Calculated properties

With r²SCAN+rVV10, we obtain for C₁₂H₉Cl₃INO (P-1) an avg. Bader charge (C) of 0.09 e, an avg. Bader charge (H) of 0.22 e, an avg. Bader charge (O) of -1.23 e, an avg. Bader charge (N) of -1.22 e, an avg. Bader charge (I) of 0.09 e and an avg. Bader charge (Cl) of -0.23 e.

With r2SCAN, we obtain for AcTiAsO₂ (Cmcm) an avg. Bader charge (Ac) of 2.20 e, an avg. Bader charge (Ti) of 1.87 e, an avg. Bader charge (As) of -1.38 e and an avg. Bader charge (O) of -1.35 e.

Calculations on intermetallic CoAl₂ (Fddd) with r2SCAN yield an avg. Bader charge (Co) of -3.24 e and an avg. Bader charge (Al) of 1.62 e.

With r²SCAN+rVV10, we obtain for Bi6CdS8I4 (P-1) an avg. Bader charge (Bi) of 1.31 e, an avg. Bader charge (Cd) of 1.03 e, an avg. Bader charge (S) of -0.87 e and an avg. Bader charge (I) of -0.48 e.